Calculated properties

crystal; symmetry; system; functional; result
Ba₃Pd₄Ag₂; C2/m, no. 12; -; r²SCAN; states at the Fermi level 0.44 per eV per atom
LaGa₃(BO₃)₄; R32, no. 155; -; r²SCAN; "field gradient Vzz (La) -8.79 ×10²¹ V/m²; field gradient's asymmetry (La) 0.00; quadrupole coupling size (La) 43.8 MHz; highest NQR line (La) 9.39 MHz; field gradient Vzz (Ga) 1.13 ×10²¹ V/m²; field gradient's asymmetry (Ga) 0.79"
LaCuZn₂Ga; Imm2, no. 44; -; r²SCAN; "colour CIELAB (L*) 80; colour CIELAB (a*) 1; colour CIELAB (b*) 1; colour CIELAB (C*) 2"
BiInS₃; Pnma, no. 62; -; r2SCAN+rVV10; "electrons per atom (filled shells, S 3p) 4.6; band centre from the valence band top (filled shells, S 3p) -2.01 eV"
La₂Pd₄AuAl₃; P4̄m2, no. 115; -; r²SCAN; "electrons per atom (filled shells, La 5d) 2.0; band centre from the Fermi level (filled shells, La 5d) -2.52 eV; electrons per atom (filled shells, La 4f) 0.2; band centre from the Fermi level (filled shells, La 4f) -2.00 eV; electrons per atom (filled shells, Pd 4d) 9.3; band centre from the Fermi level (filled shells, Pd 4d) -3.51 eV"
Sb₃NS₃; P6₃/m, no. 176; -; r2SCAN+rVV10; "nearest neighbours (Sb–N) 2.04 Å; nearest neighbours (Sb–S) 2.58 Å"
VRuP₂; Pmc2₁, no. 26; -; r²SCAN; "quadrupole coupling size (Ru) 77.0 MHz; highest NQR line (Ru) 21.6 MHz"
Np₂BrF₆; C2/m, no. 12; -; r2SCAN+U; net magnetic moment 0.78 μB per atom
BaSrPdO₄; I4mm, no. 107; -; r²SCAN; "mean Bader charge (Ba) 1.54 e; mean Bader charge (Sr) 1.61 e; mean Bader charge (Pd) 1.43 e; mean Bader charge (O) -1.15 e"
MoPt₂Cu; P4/mmm, no. 123; -; r²SCAN; "mean Bader charge (Mo) 0.96 e; mean Bader charge (Pt) -0.64 e; mean Bader charge (Cu) 0.31 e"
Mn₄CoRu₃; P4/mmm, no. 123; 99Ru Mössbauer spectroscopy; r²SCAN; mean isomer shift against Ru metal -0.07 mm/s
phoenicochroite (lead chromate oxide); -; -; r²SCAN; bulk modulus 41 GPa
AcMgOsO₆; P312, no. 149; 189Os Mössbauer spectroscopy; r²SCAN; isomer shift against a source of ¹⁸⁹Ir (Os) -1.88 mm/s
BaCaInGa; F-43m; -; r²SCAN; formation energy -0.43 eV per atom
Au₅GeSb₄; I4/mmm, no. 139; -; r²SCAN; formation energy 0.03 eV per atom
V₆InGa; Pm3̄, no. 200; -; r²SCAN; "absorption of a small sphere in water (400 to 700 nm) 11 μm²/μm³; absorption of a small sphere in water (700 to 1350 nm) 4.4 μm²/μm³"
Fr₂AgIrF₆; Fm3̄m, no. 225; -; r2SCAN shifted to the HSE06 gap + spin-orbit coupling; "onset of direct absorption at 10 per μm 5.60 eV; direct absorption at 589 nm 0.00 per μm; efficiency of an ideal solar cell 0.5 μm thick by direct absorption 0.2 %"
NaCaMnO4; Cmcm; -; r2SCAN+U; "mean Bader basin volume (Na) 8.8 Å³; mean Bader basin volume (Ca) 11.9 Å³; mean Bader basin volume (Mn) 7.8 Å³; mean Bader basin volume (O) 16.6 Å³"
Zr₂Pd₄ZnAl; P3̄m1, no. 164; -; r²SCAN; "elastic constant (C11) 227 GPa; elastic constant (C12) 131 GPa; elastic constant (C13) 108 GPa; elastic constant (C33) 248 GPa; elastic constant (C44) 39.9 GPa; elastic constant (C14) 4.5 GPa"
Na₅MoO₅; C2/m, no. 12; -; r2SCAN+U; volume 12.7 Å³ per atom
Co₃VSe₂S₂; Cmm2, no. 35; -; r2SCAN shifted to the HSE06 gap; "calculated onset above band gap 0.03 eV; onset of direct absorption at 10 per μm 2.00 eV; direct absorption at 589 nm 21 per μm; efficiency of an ideal solar cell 0.5 μm thick by direct absorption 26.9 %"
C₁₅H₂₀O₃; Cc, no. 9; -; r2SCAN+rVV10; "electrons per atom (filled shells, C 2p) 2.8; band centre from the valence band top (filled shells, C 2p) -4.84 eV; electrons per atom (filled shells, H 1s) 0.7; band centre from the valence band top (filled shells, H 1s) -5.11 eV; electrons per atom (filled shells, O 2p) 4.4; band centre from the valence band top (filled shells, O 2p) -3.77 eV"
Pd₂CuAl; P4/mmm, no. 123; -; r²SCAN; "unscreened plasma energy of free electrons 4.94 eV; least unscreened plasma energy over polarisations 4.30 eV; lowest plasmon 15.98 eV; plasmonic quality −ε1/ε2 at 633 nm 0.45; sunlight absorbed by an opaque piece 35 %; daylight through a 10 nm film 26 %"
Cs₂SrZn₃F₁₂; R3̄m, no. 166; -; HSE; calculated gap of one spin 7.90 eV